(101) face of α-cristobalite (SiO2) bearing 4.9 single silanols (≡Si–OH) per square nanometre, reaction O-Ti(OtBu)3* + H2O → O-Ti(OH)(OtBu)2* + tBuOH (co-reactant's ligand exchange; following O-H* + Ti(OtBu)4 → O-Ti(OtBu)3* + tBuOH; the grafted Ti is bonded to one O of the surface), calculated in a cell of 1.63 square nanometers by transition-state theory on r2SCAN+rVV10 (remark: this method missed its lab check on barriers; a higher saddle may lie on the way; the products lie above the transition state) => log10(k/s⁻¹) from the adsorbed state at 300 °C 8.2, log10(k/s⁻¹) from the adsorbed state at 400 °C 8.7